Simulation summary

Within DFT-HSE06, rock-salt CoO [Fm-3m] is found to have a computed least direct gap of 4.24 eV and a density of 6.48 g/cm³. When CoO (Fm-3m) is measured, the density is 6.45 g/cm³ (cubic, 298 K).
Within PET-MAD, by classical dynamics at 300 K, orthorhombic Lu2Ca2BaO6 [Cmcm] (temperature: 2400) is found to have a linear thermal expansion at 300 K in dynamics under a universal potential of 13.3 10⁻⁶/K.